DFT results

Within r²SCAN, W3MoAl (space group C2/m) is found to have a W–Mo nearest-neighbor distance of 2.65 Å, a NN W–W separation of 2.66 Å and a Mo–Al nearest-neighbor distance of 2.76 Å.
Within r²SCAN, the Au-Rh-In compound Au2RhIn (space group #123) is found to have a NN Au–Au separation of 2.82 Å and a Rh–In nearest-neighbor distance of 2.82 Å.
strontium palladium copper silicide (Sr2Pd3CuSi2) (space group #156) was studied in r²SCAN, where its Pd–Si nearest-neighbor distance equals 2.48 Å, its Cu–Si nearest-neighbor distance equals 2.49 Å, its Sr–Cu nearest-neighbor distance equals 3.05 Å and its Sr–Pd nearest-neighbor distance equals 3.06 Å.
C19H16N2O4 (space group #1) was studied in r2SCAN+rVV10, where its H–O nearest-neighbor distance equals 1.00 Å, its C–H nearest-neighbor distance equals 1.08 Å, its C–O nearest-neighbor distance equals 1.25 Å, its C–N nearest-neighbor distance equals 1.34 Å and its NN C–C separation equals 1.35 Å.
Within r²SCAN, CaLaNiPd (space group Amm2) is found to have a Ni–Pd nearest-neighbor distance of 2.66 Å, a La–Ni nearest-neighbor distance of 2.98 Å and a Ca–Pd nearest-neighbor distance of 3.00 Å.
Within r2SCAN+rVV10, rubidium barium chloride (RbBaCl3) (space group #161) is found to have a Ba–Cl nearest-neighbor distance of 3.03 Å and a Rb–Cl nearest-neighbor distance of 3.24 Å.
SrPt2InGe (space group P21/m) was studied in r²SCAN, where its Pt–Ge nearest-neighbor distance equals 2.46 Å, its Pt–In nearest-neighbor distance equals 2.76 Å and its Sr–Pt nearest-neighbor distance equals 3.15 Å.
Within r²SCAN, lithium niobium oxide (LiNb2O4) (space group #58) is found to have a Nb–O nearest-neighbor distance of 2.08 Å and a Li–O nearest-neighbor distance of 2.11 Å.